DFT results

r2SCAN + SOC gives orthorhombic HgCu2SiSe2S2 (space group Fmm2) (remark: The undoped crystal's own electrons and holes change the coefficient by 10 μV/K or more up to 10¹⁸ per cm³ at 600 K and up to 10¹⁹ at 900 K, and the second set's often at heavier doping and lower temperature too. Those values, of which some even have their sign reversed, hang on the gap, and on giving electrons and holes the same relaxation time. r2SCAN usually makes a gap too narrow. HSE06 gives these bands a gap of 1.30 eV) a undoped carriers of each sign (300 K) of 2.7e+14 per cm³, a undoped carriers of each sign (600 K) of 2.1e+17 per cm³ and a undoped carriers of each sign (900 K) of 2.9e+18 per cm³.

r2SCAN+rVV10 predicts that tetragonal AgCsCl2 has a mean on site force constant (Cs) of 24 N/m, a mean on site force constant (Ag) of 50 N/m and a mean on site force constant (Cl) of 46 N/m.